DFT results

| Crystal | Space group | Functional | EFG tensor eigenvalue Vzz for Zr [×10²¹ V/m²] | EFG asymmetry parameter η at the Zr site | Absolute value of eQV_zz/h at the zirconium nucleus [MHz] | Highest zero-field quadrupole resonance frequency of the Zr nuclei [MHz] | EFG tensor eigenvalue Vzz for Ge [×10²¹ V/m²] | EFG asymmetry parameter η at the Ge site |
|---|---|---|---|---|---|---|---|---|
| orthorhombic ZrGeSeS3 | Cmc2_1, #36 | r2SCAN+rVV10 | -2.86 | 0.38 | 12.2 | 3.55 | -13.8 | 0.05 |